First-principles data

r2SCAN+D3(BJ) predicts that a (010)-oriented surface of Bi2Sb2Se3Te3 (Cm) (film thickness 8.4 Å) (remark: doubtful: it includes the strain energy of another functional's geometry) has a surface energy of 0.36 J/m².

PET-OMAD-S (machine-learned potential) gives the (100) surface of ZrTiSi2 (Pmn21) (3.7 Å film) a surface energy of 2.09 J/m².

DFT (LDA) predicts that the (110) surface of B2 AlRu (Pm-3m) (8.4 Å film) has a surface energy of 2.58 J/m².

optB86b-vdW predicts that a (100)-oriented surface of hafnium germanate (Cmmm) (film thickness 13.1 Å) (remark: doubtful: it includes the strain energy of another functional's geometry) has a surface energy of 1.18 J/m².

DFT-PBEsol gives a (110)-oriented surface of CdAgLi2 (F-43m) (film thickness 4.6 Å) a surface energy of 0.77 J/m².

PET-OMAD-S (machine-learned potential) gives a (110)-oriented surface of ZnReHf2 (Fm-3m) (film thickness 6.9 Å) a surface energy of 2.01 J/m².

DFT-PBEsol predicts that the (110) surface of MgCd2ZnS2O2 (Amm2) (8.7 Å film) (remark: doubtful: it includes the strain energy of another functional's geometry) has a surface energy of 0.73 J/m².

PW91 gives a (010)-oriented surface of TiSiN2O (Cc) (film thickness 5.8 Å) (remark: doubtful: it includes the strain energy of another functional's geometry) a surface energy of 1.60 J/m².

PET-MAD-S 1.6 (machine-learned potential) predicts that a (11-20)-oriented surface of Sr2Cl2BrI (R3m) (film thickness 9.6 Å) has a surface energy of 0.24 J/m².

DFT-PBE predicts that the (100) surface of TiNbO4 (I-4m2) (7.8 Å film) has a surface energy of 0.55 J/m².

MACE-MPA-0 (machine-learned potential) predicts that a (010)-oriented surface of ScKBr4 (Cmmm) (film thickness 5.3 Å) has a surface energy of 0.03 J/m².

DFT-PBE predicts that the (110) surface of CoAgCu2 (P4/mmm) (5.7 Å film) has a surface energy of 1.29 J/m².

DFT-PBE predicts that the (110) surface of rutile GeO2 (P42/mnm) (6.3 Å film) has a surface energy of 0.60 J/m².

DFT (LDA) predicts that a (010)-oriented surface of MoNb (Cmmm) (film thickness 9.1 Å) (remark: doubtful: it includes the strain energy of another functional's geometry) has a surface energy of 2.78 J/m².

vdW-DF-C09 predicts that a (110)-oriented surface of MoTiN (I4_1md) (film thickness 5.9 Å) (remark: doubtful: it includes the strain energy of another functional's geometry) has a surface energy of 3.33 J/m².

PET-OMat-S (machine-learned potential) predicts that a (11-20)-oriented surface of TaZrCN (R3m) (film thickness 9.6 Å) has a surface energy of 2.53 J/m².

DFT (LDA) predicts that a (11-20)-oriented surface of layered TiLiO2 (film thickness 7.2 Å) (remark: doubtful: it includes the strain energy of another functional's geometry) has a surface energy of 2.01 J/m².

DFT-PBEsol gives a (001)-oriented surface of Al4Ni3 (C2/m) (film thickness 13.6 Å) a surface energy of 1.63 J/m².

DFT-r2SCAN predicts that a (100)-oriented surface of AgInTe2 (P-42_1m) (film thickness 11.0 Å) (remark: doubtful: it includes the strain energy of another functional's geometry) has a surface energy of 0.19 J/m².

DFT-r2SCAN predicts that the (110) surface of TiFe (Pm-3m) (4.1 Å film) has a surface energy of 2.80 J/m².

PBE+D3(BJ) predicts that the (010) surface of GeSiN2O (Cc) (8.6 Å film) (remark: doubtful: it includes the strain energy of another functional's geometry) has a surface energy of 1.95 J/m².

SevenNet-0 (machine-learned potential) gives the (100) surface of Ga3Al2AsSb4 (Imm2) (6.4 Å film) (remark: doubtful: the cell's symmetry or starting geometry may have kept it from a lower structure) a surface energy of 0.41 J/m².

Experiment gives GaP (zinc-blende, F-43m) a surface energy of 1.9 J/m² ((110) face). PBE+D3(BJ) gives a (10-10)-oriented surface of wurtzite gallium(III) phosphide (P6_3mc) (film thickness 6.7 Å) (remark: doubtful: it includes the strain energy of another functional's geometry) a surface energy of 0.90 J/m².

EAM (force field) gives a (110)-oriented surface of W3Fe (Fm-3m) (film thickness 4.4 Å) a surface energy of 2.45 J/m².